PBEsol run on L12 Ni3Fe (Pm-3m) finished: electronic density of states near the Fermi level (within about 0.2 eV) = 0.733 states/eV per atom, mean Fermi speed = 3.278 10⁵ m/s, spin polarization P close to the Fermi level = -58.89 %, arithmetic mean of the Voigt and Reuss shear moduli = 110.9 GPa, modulus of elasticity (Hill average) = 286.1 GPa, C11 = 318.1 GPa; vs lab value: C11 246 GPa (298 K)